Computed values

| Formula | Space group | System | Theory | Length of the shortest B–C bond at the defect center [angstrom] | Average Be–C bond length over 3 bonds to the defect Be [angstrom] |
|---|---|---|---|---|---|
| 4H-CSi | P6_3mc, hexagonal | B–Be defect pair (B_Si–Be_Si), 4H, q = -1, C1 defect symmetry | PBEsol at r2SCAN's lattice | 1.608 | 1.797 |